Computed values

| Compound | Symmetry | System | Method | Remark | E_bind (> 0 attractive, < 0 repulsive) [eV] |
|---|---|---|---|---|---|
| Cu | Fm-3m | W-B pair (W on Cu's site and interstitial B), 108-site supercell, 2.04 Å apart, sharing 4 host neighbours, B beside 5 Cu | DFT (r2SCAN) | not checked against measurements; the lone B has another site of nearly the same energy | 0.578 |